| crystal | theory | remark | result |
|---|---|---|---|
| hexagonal Co(0001) on orthorhombic BaNb2O6(001) | r2SCAN+rVV10 with HSE06 band edges | this method failed a lab check: a barrier's change between two metals on one substrate | barrier height Φ_Bn 1.10 eV; barrier height Φ_Bp 3.24 eV |
| C2/m NbAs2(10-1) on P21/c Ba3As14(011), fit 2 | r2SCAN+rVV10 with HSE06 band edges | this method failed a lab check: a barrier's change between two metals on one substrate | barrier height Φ_Bn 0.854 eV; barrier height Φ_Bp 0.905 eV |
| C49 ZrSi2(001) on monoclinic ZrO2(110) | r2SCAN+rVV10 with HSE06 band edges | this method failed a lab check: a barrier's change between two metals on one substrate | barrier height Φ_Bn 1.38 eV; barrier height Φ_Bp 3.82 eV |
| body-centered cubic Li(110) on cubic MgAl2O4(110) | r2SCAN+rVV10 with HSE06 band edges | this method failed a lab check: a barrier's change between two metals on one substrate | barrier height Φ_Bn 2.21 eV; barrier height Φ_Bp 5.06 eV |
| P63/mmc NbSe2(0001) on Pmn21 Cu2CdSiS4(110) | r2SCAN+rVV10 with HSE06 band edges | this method failed a lab check: a barrier's change between two metals on one substrate | barrier height Φ_Bn 1.68 eV; barrier height Φ_Bp 0.673 eV |
| cubic LaH2(111) on rhombohedral CuAlO2(01-12) | r2SCAN+rVV10 with HSE06 band edges | this method failed a lab check: a barrier's change between two metals on one substrate | barrier height Φ_Bn 0.574 eV; barrier height Φ_Bp 2.92 eV |
| Be on InGaAs2(110) | r2SCAN with HSE06 band edges | this method failed a lab check: a barrier's change between two contacts on one III–V crystal; this method failed a lab check: a barrier's change between two nitrides or other such compounds on Si or Ge | barrier height Φ_Bn -0.388 eV; barrier height Φ_Bp 0.907 eV |
| CrSi2-type NbGe2(0001) on chalcopyrite-type CuPN2(100) | r2SCAN+rVV10 with HSE06 band edges | this method failed a lab check: a barrier's change between two metals on one substrate | barrier height Φ_Bn 2.14 eV; barrier height Φ_Bp 1.15 eV |
| CaF2-type NiSi2(110) on cubic BP(110) | r2SCAN+rVV10 with HSE06 band edges | this method failed a lab check: a barrier's change between two metals on one substrate | barrier height Φ_Bn 1.21 eV; barrier height Φ_Bp 0.742 eV |
| face-centered cubic Pd(111) on hexagonal BaNiO3(10-10) | r2SCAN+rVV10 with HSE06 band edges | this method failed a lab check: a barrier's change between two metals on one substrate | barrier height Φ_Bn 0.825 eV; barrier height Φ_Bp 2.37 eV |
| Fm-3m Ag(100) on Pm-3m SrTiO3(100) | r2SCAN+rVV10 with HSE06 band edges | this method failed a lab check: a barrier's change between two metals on one substrate | barrier height Φ_Bn 0.201 eV; barrier height Φ_Bp 3.13 eV |
| cubic PrH2(111) on rhombohedral KPrTe2(10-14) | r2SCAN+rVV10 with HSE06 band edges | this method failed a lab check: a barrier's change between two metals on one substrate; 4f levels left out | barrier height Φ_Bn 0.114 eV; barrier height Φ_Bp 1.49 eV |
| AlSb(001) with a Sn overlayer | r2SCAN with HSE06 band edges | this method failed a lab check: a barrier's change between two contacts on one III–V crystal; this method failed a lab check: a barrier's change between two nitrides or other such compounds on Si or Ge | barrier height Φ_Bn 0.264 eV; barrier height Φ_Bp 1.31 eV |
| rhombohedral As(0001) on B1 KF(100) | r2SCAN+rVV10 with HSE06 band edges | this method failed a lab check: a barrier's change between two metals on one substrate | barrier height Φ_Bn 4.52 eV; barrier height Φ_Bp 3.88 eV |
| cubic TiN(100) on 3R-CuCrO2(01-12), coincidence cell 2 | r2SCAN+rVV10 with HSE06 band edges | this method failed a lab check: a barrier's change between two metals on one substrate | barrier height Φ_Bn 0.869 eV; barrier height Φ_Bp 2.39 eV |
| cubic ZrN(100) on tetragonal Ga2AsP(100) [zincblende (110)] | r2SCAN+rVV10 with HSE06 band edges | this method failed a lab check: a barrier's change between two metals on one substrate | barrier height Φ_Bn 1.19 eV; barrier height Φ_Bp 0.574 eV |
| 3C-Ag(100) on chalcopyrite AgInTe2(001) | r2SCAN+rVV10 with HSE06 band edges | this method failed a lab check: a barrier's change between two metals on one substrate | barrier height Φ_Bn 0.557 eV; barrier height Φ_Bp 0.240 eV |
| Ir(001) on Zr-ended SrZrO3(101) (orthorhombic perovskite structure) | r2SCAN+rVV10 with HSE06 band edges | - | barrier height Φ_Bn 2.57 eV |
| cubic HfRu(100) on hexagonal WS2(0001) | r2SCAN+rVV10 with HSE06 band edges | this method failed a lab check: a barrier's change between two metals on one substrate | barrier height Φ_Bn 0.706 eV; barrier height Φ_Bp 0.798 eV |
| Cmcm ScGe2(010) on P-3m1 CaMg2N2(10-11) | r2SCAN+rVV10 with HSE06 band edges | this method failed a lab check: a barrier's change between two metals on one substrate | barrier height Φ_Bn 2.52 eV; barrier height Φ_Bp 0.784 eV |
| hexagonal Ta4AlC3(0001) on orthorhombic Ca2Ga2O5(110) | r2SCAN+rVV10 with HSE06 band edges | this method failed a lab check: a barrier's change between two metals on one substrate | barrier height Φ_Bn 0.759 eV; barrier height Φ_Bp 3.25 eV |
| cubic TiN(100) on cubic Ag2O(100) | r2SCAN+rVV10 with HSE06 band edges | this method failed a lab check: a barrier's change between two metals on one substrate | barrier height Φ_Bn -0.0213 eV; barrier height Φ_Bp 1.05 eV |
| pyrite CuS2(110) on orthorhombic perovskite YScO3(001) | r2SCAN+rVV10 with HSE06 band edges | this method failed a lab check: a barrier's change between two metals on one substrate | barrier height Φ_Bn 4.43 eV; barrier height Φ_Bp 1.87 eV |
| C11b TaNi2(001) on monoclinic Al2O3(100), coincidence cell 2 | r2SCAN+rVV10 with HSE06 band edges | this method failed a lab check: a barrier's change between two metals on one substrate | barrier height Φ_Bn 2.13 eV; barrier height Φ_Bp 4.50 eV |
| CsCl-type TiTc(100) on SiO2(001) (I-42d) | r2SCAN+rVV10 with HSE06 band edges | this method failed a lab check: a barrier's change between two metals on one substrate | barrier height Φ_Bn 2.43 eV; barrier height Φ_Bp 5.40 eV |
| hexagonal NbSe2(0001) on loellingite FeAs2(001) | r2SCAN+rVV10 with HSE06 band edges | this method failed a lab check: a barrier's change between two metals on one substrate | barrier height Φ_Bn 0.619 eV; barrier height Φ_Bp 0.705 eV |
| P-3m1 Ta2C(0001) on P-3m1 CaMg2N2(0001), fit 2 | r2SCAN+rVV10 with HSE06 band edges | this method failed a lab check: a barrier's change between two metals on one substrate | barrier height Φ_Bn 2.26 eV; barrier height Φ_Bp 1.04 eV |
| P4/mmm NbIr(101) on C2/m Ga2O3(100) | r2SCAN+rVV10 with HSE06 band edges | this method failed a lab check: a barrier's change between two metals on one substrate | barrier height Φ_Bn 0.142 eV; barrier height Φ_Bp 4.03 eV |
| cubic NiAl(110) on distorted antiperovskite Ca3AsN(100) | r2SCAN+rVV10 with HSE06 band edges | this method failed a lab check: a barrier's change between two metals on one substrate | barrier height Φ_Bn 1.27 eV; barrier height Φ_Bp 0.357 eV |
| monolayer phosphorene on Co(0001) | r2SCAN+rVV10 with HSE06 band edges | the sheet didn't stay whole; this method failed a lab check: a barrier's change between two contacts, against spectra | barrier height Φ_Bn 0.622 eV; barrier height Φ_Bp 0.895 eV |
| body-centered cubic V(100) on monoclinic ZrO2(110) | r2SCAN+rVV10 with HSE06 band edges | this method failed a lab check: a barrier's change between two metals on one substrate | barrier height Φ_Bn 0.955 eV; barrier height Φ_Bp 4.25 eV |
| Ag(111)/rock salt-type CaO(001) | r2SCAN+rVV10 with HSE06 band edges | - | barrier height Φ_Bn 3.01 eV |